barium lead zirconium oxide BaPbZr₂O₆ [R3] by DFT (r2SCAN) → average volume per atom 16.2 Å3/atom
Ba2Pt [R-3m] by DFT (r2SCAN) → average volume per atom 46.0 Å3/atom
nickel platinum selenide NiPtSe₄ [P1] by rVV10 → average volume per atom 20.4 Å3/atom
indium tin selenide InSnSe₃ [P-1] by DFT (PBEsol) → average volume per atom 27.4 Å3/atom